single Ta_N substitution in the top atomic plane of the N-terminated (10-11) surface of ε-TaN, relaxed Ta position: off-site; rev-vdW-DF2; height of Ta above the clean surface's top atoms: 0.77 Å; displacement of Ta from the lattice site: 1.34 Å; distance from Ta to the nearest N: 2.14 Å; distance from Ta to the nearest Ta: 2.60 Å; Bader charge of Ta: 0.11 e; largest displacement of a host atom: 0.19 Å